Simulation summary

At the LAK level, 2H-SiGe (under biaxial strain of +2.4% in the (11-20) plane) shows an energy relative to the unstrained cell of 14.39 meV/atom and a mean in-plane stress, positive in tension of 4.247 GPa.
According to r2SCAN+D4, S (space group #152) (under biaxial strain of +0.75% in the (0001) plane) has an energy relative to the unstrained cell of 0.056 meV/atom and a mean in-plane stress, positive in tension of 0.127 GPa.
At the DFT (PBEsol) level, Sr2HfTiO6 (space group Pmm2) (+3% biaxial strain in the (010) plane) shows an energy relative to the unstrained cell of 18.99 meV/atom and a mean in-plane stress, positive in tension of 7.442 GPa.
At the DFT (r2SCAN) level, a free-standing 2D crystal of Sb2Ge3O9 (uniaxial strain ε_yy = +0.5%, y in-plane and ⊥ shortest lattice vector) shows an energy relative to the unstrained cell of 0.037 meV/atom and a uniaxial stress, positive in tension of 0.130 N/m.
According to PET-MAD-S 1.6 (machine-learned potential), ZrTa4W3C8 (space group #160) (under biaxial strain of -2.4% in the (0001) plane) has an energy relative to the unstrained cell of 17.71 meV/atom and a mean in-plane stress, positive in tension of -9.765 GPa.
At the rigid-ion Morse (force field) level, Ti2SiGeO8 (space group Immm) (+1.5% biaxial strain in the (001) plane, other dimensions held) shows an energy relative to the unstrained cell of 9.007 meV/atom and a mean in-plane stress, positive in tension of 9.613 GPa.
According to PET-OMat-S+D3(BJ) (machine-learned potential), ReSSe (space group #2) (under biaxial strain of +1% in the (001) plane) has an energy relative to the unstrained cell of 3.168 meV/atom and a mean in-plane stress, positive in tension of 2.649 GPa.
At the DFT-LDA level, a free-standing 2D crystal of Mo3WS8 (under an in-plane biaxial strain of +3.2%) shows an energy relative to the unstrained cell of 29.73 meV/atom and a mean in-plane stress, positive in tension of 5.181 N/m.